{"compound": "ordered Hf0.5Zr0.5O2", "space_group": "P2_1", "system": "substitutional W impurity at the Zr site (W(Zr)), chemically ordered alloy", "method": "DFT (r2SCAN)", "minimum W–O interatomic distance in charge state +2 [Å]": 1.83, "off-center distance of the W dopant, charge state +2 [Å]": 0.04, "minimum W–O interatomic distance in charge state -2 [Å]": 2.10, "off-center distance of the W dopant, charge state -2 [Å]": 0.55, "minimum W–O interatomic distance in charge state -3 [Å]": 2.04, "off-center distance of the W dopant, charge state -3 [Å]": 0.76}